Task: estimate the ωB97X-D3(BJ) result for gaseous Al(SiH3)Cl⁺ (singlet, cation of: chloro(silyl)aluminium).
Answer: Al–Si distance 2.450 Å, Al–Cl distance 2.017 Å and angle Cl-Al-Si 180 °

Task: estimate the ωB97X-D3(BJ) result for the gas-phase silylation Al(CH3)3 + Si2H6 → Al(SiH3)(CH3)2 + SiH3CH3.
Answer: Al-Si bond length in the first product (bond formed by the reaction) 2.45 Å, MBO of the newly formed Al–Si bond in product 1 0.90, q_Hirshfeld(Al) in product 1 0.51 e, Si-C distance (new bond, second product) 1.87 Å, Si–C Mayer bond order in the second product (new bond) 1.10 and Si Hirshfeld charge (product 2) 0.31 e

Task: estimate the ωB97X-D3(BJ) result for gaseous Al(SiMe3)Cl⁺ (singlet, rearranged, cation of: chloro(trimethylsilyl)aluminium).
Answer: Al–Si distance 3.607 Å and Al–Cl distance 2.422 Å

Task: estimate the ωB97X-D3(BJ) result for gaseous Al(SiMe3)Cl2 (name: dichloro(trimethylsilyl)aluminium).
Answer: Al–Si distance 2.427 Å, aluminum–chlorine distance (centre to ligand) 2.099 Å, ∠Cl–Al–Cl 115 °, smallest Cl–Al–Si valence angle 122 ° and maximum Cl-Al-Si angle 123 °

Task: estimate the ωB97X-D3(BJ) result for the gas-phase conversion of Al(CH3)3 to Al(SiH3)(CH3)2 via silylation by SiH4 with release of CH4.
Answer: Al-Si bond length in the first product (bond formed by the reaction) 2.45 Å, MBO of the newly formed Al–Si bond in product 1 0.90, q_Hirshfeld(Al) in product 1 0.51 e, H-C distance (new bond, second product) 1.10 Å and H–C Mayer bond order in the second product (new bond) 1.00

Q: What does ωB97X-D3(BJ) give for gaseous Al(SiMe3)Cl2⁺ (doublet, cation of: dichloro(trimethylsilyl)aluminium)?
A: The Al–Si distance is 2.507 Å, the aluminum–chlorine distance (centre to ligand) is 2.044 Å, the ∠Cl–Al–Cl is 135 °, the smallest Cl–Al–Si valence angle is 112 ° and the maximum Cl-Al-Si angle is 113 °.

Q: What does ωB97X-D3(BJ) give for gaseous Al(SiMe3)Cl2⁻ (doublet, anion of: dichloro(trimethylsilyl)aluminium)?
A: The Al–Si distance is 2.454 Å, the aluminum–chlorine distance (centre to ligand) is 2.217 Å, the ∠Cl–Al–Cl is 107 ° and the angle Cl-Al-Si is 106 °.

Task: estimate the ωB97X-D3(BJ) result for gaseous Al(SiH3)Cl (name: chloro(silyl)aluminium).
Answer: Al–Si distance 2.468 Å, Al–Cl distance 2.117 Å and angle Cl-Al-Si 113 °

Task: estimate the ωB97X-D3(BJ) result for the gas-phase reaction Al(CH3)3 + SiH(OSiH3)3 → Al(Si(OSiH3)3)(CH3)2 + CH4 (second reactant: a molecular model of a hydride; surface modeled: silica) (remark: the new group bends back onto the metal, which a surface may not allow).
Answer: Al-Si bond length in the first product (bond formed by the reaction) 2.45 Å, MBO of the newly formed Al–Si bond in product 1 0.83 and q_Hirshfeld(Al) in product 1 0.43 e

Q: What does ωB97X-D3(BJ) give for gaseous Al(SiCl3)Cl2⁺ (doublet, rearranged, cation of: dichloro(trichlorosilyl)aluminium)?
A: The Al–Si distance is 3.489 Å and the minimum Al-Cl distance is 2.021 Å.